Calculated properties

With r2SCAN, we obtain for CaRhHgH (P-6m2) a net magnetic moment of 0.00 μB/atom.

Calculations on AcTeSe (P4bm, #100) with r2SCAN+rVV10 yield a least plasma energy over polarisations of 0.79 eV, a share of sunlight that a flat surface absorbs of 52 %, a plasmonic quality −ε1/ε2 at 1064 nm of 1.17, a reflectance at 1064 nm of 62 %, a transmittance of daylight through a film 10 nm thick of 84 % and a contrast of the reflectance between polarisations at 1064 nm of 59 points.

Calculations on the Li-In compound Li7In (Fm-3m, #225) with r2SCAN yield a volume of 19.1 Å³/atom.

With HSE06, we obtain for Mg2Sn(CN2)N2 (I-4m2, #119) a calculated least direct gap of 3.17 eV, a density of 3.55 g/cm³ and an energy above competing phases of 62 meV/atom.